Computed values

Task: estimate the r2SCAN meta-GGA result for an O atom (bonded to 2 In, 1 Ga and 1 Zn; 3.29 Å from the defect) at interstitial H (charge +1; as a hydroxyl; nearest metals In at 2.6 Å, Ga at 2.6 Å, In at 2.7 Å, Ga at 2.8 Å and In at 2.8 Å) in amorphous In-Ga-Zn oxide (In:Ga:Zn = 2:1:1) (remark: not checked against measurements; a learned potential made the glass; without the cell's charged background, about 0.2 eV higher per unit of positive charge; with the core hole its sign may differ).
Answer: initial-state O 1s binding-energy shift (relative to its element's mean in the defect-free film) 0.17 eV and initial-state O 1s binding-energy shift (relative to the same atom without the defect) 0.14 eV

Task: estimate the r2SCAN meta-GGA result for an O atom (bonded to 1 Ga and 2 Zn; 3.70 Å from the defect) at interstitial H (charge -1; as a hydroxyl; nearest metals Ga at 2.4 Å, Zn at 2.5 Å, Zn at 2.9 Å, Zn at 2.9 Å and Ga at 3.1 Å) in a-InGaZnO4 (cooling rate 3 K/ps) (remark: not checked against measurements; a learned potential made the glass; metals trap two of the electrons, and in HSE06 such forms are almost never as stable as charge +1; without the cell's charged background, about 0.2 eV higher per unit of positive charge; with the core hole its sign may differ).
Answer: initial-state O 1s binding-energy shift (relative to its element's mean in the defect-free film) -0.36 eV and initial-state O 1s binding-energy shift (relative to the same atom without the defect) 0.12 eV